Computed values

According to optB88-vdW, InAl5N6 (P31m) (remark: doubtful: it includes the strain energy of another functional's geometry) has an E_form of -1.4 eV/atom.
At the PET-OMat-S (machine-learned potential) level, AgAuAl2Se4 (I-4) shows an E_form of -0.6 eV/atom.
At the HSE06 level, Ta4TiCN4 (P3m1) (remark: doubtful: it includes the strain energy of another functional's geometry) shows an E_form of -1.1 eV/atom.
According to r²SCAN, Ta2InC (R3m) has an E_form of -0.5 eV/atom.
According to PBEsol, PbCdSSe (P6_3mc) has an E_form of -0.4 eV/atom.
According to optB86b-vdW, ZrSnPtSe6 (Cm) (remark: doubtful: it includes the strain energy of another functional's geometry) has an E_form of -0.7 eV/atom.
According to r2SCAN+D3(BJ), Tl2Ga2S3Te (P3m1) has an E_form of -0.4 eV/atom.
According to HSE06, TaWRu3 (Cmcm) has an E_form of -0.2 eV/atom.
According to HSE06, TaCu2Al3 (P4/mmm) (remark: doubtful: it includes the strain energy of another functional's geometry) has an E_form of -0.2 eV/atom.
According to LDA, Sn2SiGe5 (Cm) has an E_form of 0.0 eV/atom.
According to HSE06, CdTiSeO6 (P312) has an E_form of -1.6 eV/atom.
According to optB88-vdW, Sc2FePd (P4/mmm) has an E_form of -0.6 eV/atom.
According to WC, CsBeP (P4/nmm) (remark: doubtful: it includes the strain energy of another functional's geometry) has an E_form of -0.4 eV/atom.
At the AM05 level, Li2YBiTe4 (P2/m) shows an E_form of -0.9 eV/atom.
At the r2SCAN+rVV10 level, Zn4TaNbN6 (C2) shows an E_form of -0.7 eV/atom.
At the r2SCAN+rVV10 level, SnAs2Te4 (R-3m) shows an E_form of -0.1 eV/atom.